Simulation summary

formula, symmetry, case, method, result
molybdenum aluminum silicide MoAlSi, "Fdd2, orthorhombic", using the TaAlSi cell parameters, SOGGA, "near-Fermi-level density of states (DOS, window half-width ≈ 0.2 eV) 0.704 states/eV per atom"
intermetallic LuPd2Ag, "P4/mmm, tetragonal", using the ScPd2Ag cell parameters, r2SCAN, "near-Fermi-level density of states (DOS, window half-width ≈ 0.2 eV) 0.408 states/eV per atom; mean Fermi velocity ⟨v_F⟩ 2.835 10⁵ m/s"
intermetallic TiMo3Ru4, "P-6m2, hexagonal", -, PBEsol+SOC, "near-Fermi-level density of states (DOS, window half-width ≈ 0.2 eV) 1.100 states/eV per atom"
scandium cobalt boride ScCo3B2, "P6/mmm, hexagonal", "uniaxial ε_[11-20] = +3%, ε_⊥ = 0", r2SCAN, "near-Fermi-level density of states (DOS, window half-width ≈ 0.2 eV) 0.524 states/eV per atom; E(ε) − E(0) 10.93 meV/atom; uniaxial stress σ (positive in tension) 11.23 GPa"
strontium molybdenum fluoride SrMoF6, "C2/m, monoclinic", biaxially strained by -0.75% in the (100) plane, PBEsol, "near-Fermi-level density of states (DOS, window half-width ≈ 0.2 eV) 0.924 states/eV per atom; spin polarization near E_F 100 %; max. atomic spin moment m_s 1.644 μ_B; E(ε) − E(0) 0.766 meV/atom; average in-plane stress (σ_xx + σ_yy)/2 (tensile > 0) -0.651 GPa"
AuGeP, "R3m, rhombohedral", -, WC, "near-Fermi-level density of states (DOS, window half-width ≈ 0.2 eV) 0.379 states/eV per atom; mean Fermi velocity ⟨v_F⟩ 9.619 10⁵ m/s"
NbMo2Se2Te4, P3m1, -, OFR2, "near-Fermi-level density of states (DOS, window half-width ≈ 0.2 eV) 0.526 states/eV per atom"
CsCl-type CoSi, "Pm-3m, cubic", -, HSEsol, "near-Fermi-level density of states (DOS, window half-width ≈ 0.2 eV) 0.086 states/eV per atom; spin polarization near E_F 49.38 %; max. atomic spin moment m_s 1.064 μ_B"
Mo2ZrCN2, "I4mm, tetragonal", -, LDA, "near-Fermi-level density of states (DOS, window half-width ≈ 0.2 eV) 0.423 states/eV per atom"
Ta3Ni, Pm-3n, -, r²SCAN+rVV10, "near-Fermi-level density of states (DOS, window half-width ≈ 0.2 eV) 0.920 states/eV per atom"
SnSi3CGe3, "P3m1, trigonal", -, rMS-RPBEl, "near-Fermi-level density of states (DOS, window half-width ≈ 0.2 eV) 0.038 states/eV per atom"
intermetallic Mo3Al, "Cmcm, orthorhombic", -, LDA (VWN), "near-Fermi-level density of states (DOS, window half-width ≈ 0.2 eV) 0.929 states/eV per atom"